Calculated properties

crystal, space group, functional, calculated band gap [eV]
BiGaPt2Hf2, I-42d, DD-RSH-CAM, 0.9